According to SCAN+rVV10, a Br-on-Cl substitution (Br(Cl)) (3-fold site) in CsBeCl₃ in No. 12 (1 in 18) (remark: doubtful: it includes the strain energy of another functional's geometry) has a ΔE_sub of 0.53 eV.
At the SevenNet-l3i5 (machine-learned potential) level, Au substituting for Zn in CaZn2Ga3 in P6/mmm (1 in 12) shows a ΔE_sub of -0.75 eV.
According to HSE, Ti substituting for In (site 1 of 2) in bixbyite In2O3 in Ia-3 (1 in 16) (remark: doubtful: it includes the strain energy of another functional's geometry) has a ΔE_sub of -3.11 eV.
According to r2SCAN+D3(BJ), an As-on-Te substitution (As(Te)) (3-fold site) in AgTe₃I in No. 53 (1 in 24) (remark: doubtful: it includes the strain energy of another functional's geometry) has a ΔE_sub of 0.78 eV.
At the HSE level, a Ni-on-Au substitution (Ni(Au)) (site 2 of 3) in Y₂Au₄ZnGa₃ in No. 21 (1 in 12) shows a ΔE_sub of 0.18 eV.
At the r²SCAN level, Cu substituting for Ag in Pd2AgSe4 in I41/amd (1 in 4) shows a ΔE_sub of -0.19 eV.
According to PET-OMAD-S (machine-learned potential), a Ta-on-Hf substitution (Ta(Hf)) (site 1 of 2) in Hf₂InTe₄ in No. 10 (1 in 8) has a ΔE_sub of 1.69 eV.
At the r2SCAN+SOC level, Pb substituting for In (site 3 of 7) in In7N3P3As in Cm (1 in 14) (remark: doubtful: it includes the strain energy of another functional's geometry) shows a ΔE_sub of 1.79 eV.
According to HSE, Cl substituting for S (site 3 of 3) in Ca6S5 in C2/m (1 in 15) (remark: doubtful: it includes the strain energy of another functional's geometry) has a ΔE_sub of 1.27 eV.
At the GGA-PBEsol level, a Cd-on-Al substitution (Cd(Al)) in CoPt₂Al in No. 123 (1 in 8) shows a ΔE_sub of 2.21 eV.
At the r2SCAN+SOC level, a Sc-on-Sr substitution (Sc(Sr)) in orthorhombic SrCuO₂ (1 in 8) (remark: doubtful: it includes the strain energy of another functional's geometry) shows a ΔE_sub of -0.81 eV.
According to r²SCAN, an In-on-Ga substitution (In(Ga)) (site 3 of 4) in Ga₆PSb₅ in No. 25 (1 in 24) has a ΔE_sub of 0.22 eV.
At the HSE level, Cl substituting for Se (site 1 of 2) in Pb7S2Se3Te2 in P-1 (1 in 6) shows a ΔE_sub of -0.05 eV.
At the r2SCAN+SOC level, a Nb-on-Mo substitution (Nb(Mo)) (next to 8 Mo and 4 Ni) in Mo₆PtNi in No. 123 (1 in 24) (remark: doubtful: it includes the strain energy of another functional's geometry) shows a ΔE_sub of -0.04 eV.
At the r²SCAN level, a W-on-Sn substitution (W(Sn)) in RuSn₂ in No. 140 (1 in 16) shows a ΔE_sub of 1.77 eV.
According to SevenNet-l3i5 (machine-learned potential), a Si-on-Bi substitution (Si(Bi)) (6-fold site) in triclinic BiNbO₄ (1 in 4) has a ΔE_sub of -1.03 eV.